Within harmonic transition-state theory on RPBE//rev-vdW-DF2, the reaction Ru(CH2CHCH2)2(cod)* → Ru(CH2CHCH2)(CH2CHCH)(cod)* + H* on Ru(0001) precovered with 7.5 O per nm² (1.59 nm² cell, cod: 1,5-cyclooctadiene) (remark: any barrier to entering the layer is left out; may be too fast, as any rise to the separated fragments isn't counted) is found to have a log10(reaction probability per collision from the gas) at 300 °C, site blocking by the layer ignored of -13.6. TaN (P-62m) (ε phase) was studied in RPBE, where its lattice parameter a equals 5.252 Å and its unit-cell parameter c equals 2.936 Å. Experiment gives it a = 5.191, c = 2.906 Å (ε, hexagonal). Within r2SCAN ΔSCF, a metal with a share of the trapped electrons at an O vacancy (charge 0) in amorphous In-Zn oxide (In:Zn = 1:5) (remark: not checked against measurements; a learned potential made the glass; some sites may ionize in a larger cell; some sites include a lasting rearrangement of the glass) is found to have an avg. ΔBE(In 3d) (11 In sites, vs. mean In BE of the defect-free film) of -0.28 eV, a ΔEB(In 3d) relative to the In average in the defect-free film (minimum of 11 In sites) of -0.97 eV, an In 3d core-level binding energy shift relative to the In average in the defect-free film (maximum over 11 sites where the atom is In) of 0.06 eV, a dispersion (1 s.d.) of indium 3d core-level shifts among the 11 such sites occupied by indium of 0.29 eV, an average In 3d binding energy shift of the 5 In atoms coordinated by 3 O, with respect to the In average in the defect-free film of -0.15 eV and an average In 3d binding energy shift of the 5 In atoms coordinated by 4 O, with respect to the In average in the defect-free film of -0.40 eV. Within LAK on r2SCAN geometries, an O atom (bonded to 1 In and 2 Ga at 1.89 to 2.06 Å) in amorphous oxide of In and Ga in the atomic ratio 1:2 (defect-free, melt-quenched sample 3) (remark: such values missed their lab check; a learned potential made the glass) is found to have a ¹⁷O quadrupolar coupling constant C_Q of 4.29 MHz. Within DFT-r2SCAN, an In atom (with a share of the trapped electrons; neighbours O at 2.06, 2.15, 2.18 and 2.27 Å; nearest metal In at 2.82 Å; 2.25 Å from the defect) at an O vacancy holding one H (charge -1; as H on metal; the missing O was bonded to 3 In; nearest metals In at 1.7 Å, In at 2.0 Å, In at 2.3 Å, In at 2.9 Å and Zn at 3.4 Å) in amorphous In-Zn oxide (In:Zn = 5:1) (remark: a learned potential made the glass; the structure isn't a minimum in HSE06; it may ionize in a larger cell; metals trap two of the electrons, and in HSE06 such forms are almost never as stable as charge +1) is found to have an increase in s-electron count within the atomic sphere relative to the same atom without the defect of 0.08. a 4-atom Mn cluster on α-cristobalite SiO2(101) with 2.4 OSiMe3 and 2.4 OH per nm² (lowest form found, unreacted with the surface) was studied in rev-vdW-DF2 (remark: the same calculation in r2SCAN+rVV10 missed its lab check; an atom lies within the surface; may include a change of the surface itself; includes the cost of raising sunken adatoms to the surface; rests on an intact structure that is metastable against reacting with the surface; a cluster changed between flat and heaped in this method; the flat form may be barely stable, or a saddle; its magnetic state differs between methods; the flat form isn't level), where its −E_form per atom of the adsorbed cluster, relative to isolated adatoms (positive = stable) equals 0.91 eV and its E_(N−1) + E1 − EN (adsorbed clusters and isolated adatom) equals 1.61 eV. Within PBEsol on r2SCAN+rVV10 geometries, an interstitial O at the 180° domain wall on (100) in polar orthorhombic (Pca21) HfO2 (with the tetragonal pattern reversed and the polar layers in register, charge -2, defect at (0, 0, 0.5) of the non-polar parent's cell, one defect per 51 Å² of wall) (remark: not checked against measurements; the interstitial leaves its cage as the wall passes; the defect changes its form as the wall passes; uncorrected for its images' field, which can attract the wall) is found to have an absolute energy difference between the two domains of 0.001 eV. Within HSE06 + one-dimensional multiphonon theory, N on the O site complexed with an interstitial H atom in monoclinic Ga2O3 (at the O site with 3 Ga neighbors (average distance 1.87 Å), spin moment 1 μB in the +1 charge state and 0 μB in the 0 charge state, with the 0 charge state in a metastable structure) (remark: one charge is never the lowest (negative U); other routes probably dominate; such values missed their lab check badly, and real capture can be far faster) is found to have a direct multiphonon-emission cross section for conduction-band electron capture at 300 K, q = +1 of 3e-17 cm², a direct multiphonon-emission cross section for conduction-band electron capture at 150 K, q = +1 of 4.6e-17 cm², a direct multiphonon-emission cross section for conduction-band electron capture at 450 K, q = +1 of 2.5e-17 cm², a direct multiphonon rate coefficient for electron capture at T = 300 K into the defect with initial charge q = +1 of 6.7e-10 cm³/s and an apparent activation energy for thermally activated electron capture, from σn(T) near 300 K, capture at charge +1 of -0.01 eV. vacancy-compensated La-doped Pca2₁ ZrO2, La on 6.25% of cation sites and vacancies on 1.56% of O sites (coherent with the (111) plane of the polar phase at -3% biaxial strain, in its own most stable orientation, one SQS supercell (Zr30La2O63)) was studied in HSE06 on r2SCAN+rVV10 geometries (remark: not checked against measurements), where its shift of the highest occupied level from its position in the polar Pca2_1 film, using anion alignment equals 0.00 eV and its ΔEC relative to the polar Pca21 film (aligned at the anions) equals 0.01 eV. Within G0W0@ωB97X-D3(BJ)//ωB97X-D3(BJ), gaseous Ir(PF3)2 (name: bis(trifluorophosphine)iridium) (remark: not checked against measurements) is found to have a BE of occupied level 19 (levels counted from the highest, degeneracies grouped) of 19.4 eV, a BE of occupied level 20 (levels counted from the highest, degeneracies grouped) of 22.6 eV, a BE of occupied level 21 (levels counted from the highest, degeneracies grouped) of 38.2 eV and a BE of occupied level 22 (levels counted from the highest, degeneracies grouped) of 39.7 eV. Nb on the Al site in rhombohedral AlLaO3 was studied in DFT-HSE06 (remark: less sure for a partly filled d or f shell; r2SCAN misplaces the host's 4f levels; the host's gap may be too narrow), where its E(+1/+2) - E_VBM equals 3.94 eV, its E_CBM - E(+1/+2) equals 1.54 eV, its E(0/+1) - E_VBM equals 4.49 eV, its donor ionization energy (0/+1) equals 0.99 eV, its acceptor ionization energy (-1/0) equals 5.05 eV and its E_CBM - E(-1/0) equals 0.43 eV. Within PBEsol on HSE06 geometries, Li on the Zn site complexed with Mg on the Zn site in wurtzite ZnO (charge 0, spin 1/2, about Cs symmetry, nucleus: O with 3 Zn at 2.01 to 2.02 Å, with the most spin) (remark: another electronic state than HSE06's) is found to have an isotropic hyperfine parameter a for ¹⁷O of -10.4 MHz, a ¹⁷O dipolar hyperfine coupling T (A∥ = a_iso + 2T) of -35.6 MHz, a CQ(¹⁷O) of -1.08 MHz and a local spin population from Voronoi analysis of 0.247 electrons. gaseous Ni(OH)(iPr-amd)⁻ (anion of: (N,N'-diisopropylacetamidinato)(hydroxo)nickel) was studied in ωB97M-V//ωB97X-D3(BJ), where its spin multiplicity of the lowest electronic state equals 2. C on N's site with added H near the interface of Al2O3 on GaN(0001) (1.5 Å deep in GaN, interface 1, Ga-face (0001) GaN/Al2O3) was studied in DFT-HSE06 (remark: one site in one model; a metastable level; includes a wider rearrangement of the stack; its depth differs with its charge; this method missed its lab check), where its ε(+4/+3) − E_VBM, GaN equals 0.63 eV and its ε(+3/+2) − E_VBM, GaN equals 0.98 eV. Within HSE06 on r2SCAN+rVV10 geometries, SnSe2 under ZrSSe (Se-Zr-S from the bottom), AbC BaC-stacked bilayer (stacking listed bottom to top, anions in uppercase, layers strained to a common in-plane lattice constant) (remark: not checked against measurements) is found to have a valence band edge relative to the vacuum level above the top surface (at 0.22 of the distance from Γ to M) of -6.409 eV, a contribution of layer 1 from the bottom to the valence band maximum of 99 %, a contribution of layer 2 from the bottom to the valence band maximum of 1 %, an energy of the conduction band bottom at M with the top-side vacuum level set to zero of -4.996 eV, a projected weight of the lowest-energy conduction band state on layer 1 from the bottom of 99 % and a projected weight of the lowest-energy conduction band state on layer 2 from the bottom of 1 %. Within DFT-HSE06, Pt on the Al site in sapphire (Al2O3) (μ_tot(q = -4) = 1 μB, μ_tot(q = -5) = 0 μB) (remark: it has rearranged away from the named sites; one charge is never the lowest (negative U); the same atoms are lower as another defect; an unsure charge correction) is found to have a ΔQ in the one-dimensional configuration coordinate diagram (-4/-5) of 7.66 amu^½ Å and a largest atom displacement on changing charge state, -4/-5 of 0.96 Å. The reaction Ge2H6(g) → GeH3* + GeH3* (dissociative adsorption) at two top atoms that face each other across a trough (bare Si and bare Si) on Si(110) surface with all other surface sites capped by H (in-plane supercell area 1.25 nm²) was studied in rev-vdW-DF2//r2SCAN+rVV10 (remark: not checked against measurements), where its reactant adsorption energy (negative if bound) equals -0.50 eV and its reaction energy relative to the separated reactants equals -2.33 eV. gaseous GeFBr3 (name: tribromofluorogermane) was studied in binary-encounter-Bethe (BEB) theory on G0W0 levels//ωB97X-D3(BJ) (remark: not checked against measurements), where its position of the maximum in the electron ionisation cross-section equals 68 eV. Co on the La site in hexagonal La2O3 (P-3m1) (charge -1, spin 3/2, about C3v symmetry, nucleus: O with 5 La at 2.41 to 2.82 Å, 3.55 Å from the atom with the most spin, mean of 3 alike) was studied in r2SCAN on HSE06 geometries (remark: in a test radical the isotropic part was over 25% off the all-electron value), where its isotropic hyperfine parameter a for ¹⁷O equals -0.33 MHz and its ¹⁷O dipolar hyperfine coupling T (A∥ = a_iso + 2T) equals -0.37 MHz. Within transition-state theory with Eckart tunneling on PW6B95-D3(BJ)//ωB97X-D3(BJ), the gas-phase ligand exchange Cu(hfac)(vtms) + BH3 → CuH(vtms) + BH2OC(CF3)(CHC(CF3)(O)) (hfac: hexafluoroacetylacetonate, vtms: vinyltrimethylsilane, SiC5H12) (remark: not checked against measurements; overstated, as the saddle lies below the reactants) is found to have a base-10 logarithm of the limiting high-pressure rate constant k∞ in cm³ molecule⁻¹ s⁻¹ at 100 °C of -10.2, a base-10 logarithm of the limiting high-pressure rate constant k∞ in cm³ molecule⁻¹ s⁻¹ at 200 °C of -9.6, a base-10 logarithm of the limiting high-pressure rate constant k∞ in cm³ molecule⁻¹ s⁻¹ at 300 °C of -9.7 and a base-10 logarithm of the limiting high-pressure rate constant k∞ in cm³ molecule⁻¹ s⁻¹ at 400 °C of -10.2. Within r2SCAN-D4/SMD//B3LYP-D4 with 12 explicit outer waters, the aqueous equilibrium [Mg(C2H3O2)(H2O)5]⁺ ⇌ [Mg(C2H3O2)(OH)(H2O)4] + H⁺ (ligand, in any protonation state: acetate) (remark: the same calculation in ωB97M-V/SMD missed its lab check; the method's mean absolute error on like measurements is 2.6 log units) is found to have a pKa (25 °C) of 8.4. Within LAK on r2SCAN geometries, an O atom (bonded to 2 In and 2 Zn at 1.97 to 2.37 Å) in amorphous In-Ga-Zn oxide (In:Ga:Zn = 1:3:6) (defect-free, quenched sample 6) (remark: such values missed their lab check; a learned potential made the glass) is found to have a ¹⁷O quadrupolar coupling constant C_Q of -1.55 MHz. a free-standing (111) slab of polar orthorhombic (Pca21) ZrO2 with 6 cation layers (polar axis c, 1 OH⁻ on the positive face and 1 H⁺ on the negative face, with 2 Gd for Zr and 1 O vacancy per 46 Å² cell, dopants in the outermost cation layer at the positive face) was studied in r2SCAN+rVV10 (remark: not checked against measurements; includes a lasting rearrangement of the host; sensitive to the arrangement of H), where its change in vacuum-level discontinuity on dopant incorporation (surface with positive polarization charge minus surface with negative polarization charge) equals -0.79 eV. Dissolved Zn in Al3Ni2 (P-3m1) (rich limits from the elemental reference phases or the onset of spontaneous vacancy formation, neglecting secondary compound phases) was studied in PBEsol on r2SCAN geometries (remark: the same calculation in r2SCAN missed its lab check; this route is in doubt), where its activation energy for Ni-vacancy-mediated diffusion at equilibrium under Ni-rich conditions, referenced to the most stable site equals 6.43 eV, its Ni-rich equilibrium activation enthalpy of diffusion via V_Al, with its most stable site as the zero of energy equals 2.74 eV, its Al-rich equilibrium activation enthalpy of diffusion via V_Ni, with its most stable site as the zero of energy equals 3.23 eV and its activation energy for Al-vacancy-mediated diffusion at equilibrium under Al-rich conditions, referenced to the most stable site equals 4.72 eV.